Calculated properties

Tl2Ga2AlAs5 (I-4m2); DFT-PBEsol; lowest Γ-point phonon frequency excluding acoustic modes (imaginary reported as negative): 30.60 cm⁻¹
Ag2PdY3 (P4/mmm); PET-OMat-S (machine-learned potential); lowest Γ-point phonon frequency excluding acoustic modes (imaginary reported as negative): 56.12 cm⁻¹
Al3CuNbTa (R3m); DFT (r2SCAN); lowest Γ-point phonon frequency excluding acoustic modes (imaginary reported as negative): 129.3 cm⁻¹
AuAgCu2 (P2/m), on the lattice of Pd2AgAu; hybrid DFT (HSE06); lowest Γ-point phonon frequency excluding acoustic modes (imaginary reported as negative): 42.76 cm⁻¹
CdNa2STe (P3m1), +2.25% shear strain between [1-100] and [0001]; DFT (r2SCAN); lowest Γ-point phonon frequency excluding acoustic modes (imaginary reported as negative): 74.70 cm⁻¹
GaAgRhIr (F-43m), on the lattice of IrRhZnGa; DFT-PBEsol; lowest Γ-point phonon frequency excluding acoustic modes (imaginary reported as negative): 162.1 cm⁻¹
Rb3GaH6 (Fm-3m); PET-OMat-S (machine-learned potential); lowest Γ-point phonon frequency excluding acoustic modes (imaginary reported as negative): 61.42 cm⁻¹
AlInCl6 (C2), +0.5% biaxial strain in the (001) plane; HSE06+D3; lowest Γ-point phonon frequency excluding acoustic modes (imaginary reported as negative): 83.94 cm⁻¹